Ba2 S6 Sn1 Zr1 in Pmn21 by PBEsol => volume 24.8 Å³/atom
ordered Sc0.5Ga0.25Al0.25N in P4mm by HSE06 => volume 10.2 Å³/atom